Computed values

cotunnite PbF2 | DFT-HSE06 | static dielectric constant 48.8 [observed: PbF2 (phase not stated): static permittivity = 26.3 (298 K)]